- Cu2CdSiO4(101) (I-42m, #121): r²SCAN surface formation energy 0.66 J m-2
- Cs4PrDy2BiSeS7 (R3m, #160): r²SCAN formation energy from the elements -1.82 eV per atom
- Co6AlGe (P4/mmm): r²SCAN bulk elastic modulus 196 GPa
- PaTcGe (P4/nmm, #129): r²SCAN formation energy from the elements -0.45 eV per atom
- rhodium orthovanadate (P-421m, #113), no spin: r2SCAN+U calculated density 5.99 g/cm3
- Y2Au2Sn (P42/mnm, #136): phonons alone in r2SCAN, at 300 K electron mean free path λ at room temperature (r2SCAN) 8.1 nm
- Na2CuVO4 (Pmn21): HSE06 calculated minimum direct band gap 3.45 eV, calculated density 3.43 g/cm3, signed distance to the hull of all other phases (positive above) 48 meV per atom
- Ti2MoC2(010) (C2/m, #12): r²SCAN surface formation energy 1.93 J m-2
- TiAuAl (F-43m, #216): HSE06 calculated Eg 1.06 eV
- Cs3Bi2V3O12 (Cc), (110) surface: r²SCAN surface formation energy 0.32 J m-2
- C2H4B7N7 (Pm, #6): r2SCAN+rVV10 formation energy from the elements -1.04 eV per atom
- MnFeB3 (Cmcm, #63): r²SCAN calculated density 6.04 g/cm3, signed distance to the hull of all other phases (positive above) 31 meV per atom, cohesive energy (E_coh) 5.58 eV per atom, N(EF) 0.25 per eV per atom
- Ta7O16(BO3) (Pm, #6): HSE06 formation energy from the elements -2.87 eV per atom
- pyrochlore yttrium zirconate: r²SCAN electronic dielectric constant 4.37, lowest optical phonon frequency ω_opt(Γ) 53 1/cm, highest zone-centre vibrational frequency including the LO shift 778 1/cm, average polar-mode frequency ⟨ω⟩ 137 1/cm, minimum principal static dielectric constant εs,min 40.2
- Ta5AlGe2 (I4/mcm, #140): r²SCAN formation energy from the elements -0.41 eV per atom
- FeIrSb5Te (C2/m, #12): r²SCAN modulus of rigidity 67 GPa, Young's modulus E 164 GPa
- NaBr2Cl(010) (Pnma, #62): r2SCAN+rVV10 (remark: perhaps lowered by a distortion) surface formation energy 0.21 J m-2
- molybdic anhydride-II: r2SCAN+U, an upper bound E_nonpolar − E_polar 0.0 meV per atom, energy barrier for polarization reversal 0.0 meV per atom
- KAg3Au2(30-31) (P6/mmm, #191): r²SCAN surface formation energy 0.72 J m-2
- zircon-type hafnium(IV) silicate: HSE06 calculated Eg 7.27 eV; vs experimental value: HfSiO4 (amorphous): band gap = 6.0 eV
- K4Pd2TeSe2S (Pmm2): vdW-DF3-opt2 calculated density 4.22 g/cm3, signed distance to the hull of all other phases (positive above) 13 meV per atom
- digallium trisulfide (Imm2, #44): r²SCAN modulus of rigidity 25 GPa, Young's modulus E 60 GPa
- BeB4S7 (Cc, #9): r²SCAN calculated density 2.68 g/cm3, cohesive energy (E_coh) 4.65 eV per atom
- KV4O10F (Cmc21, #36): HSE06 calculated Eg 3.01 eV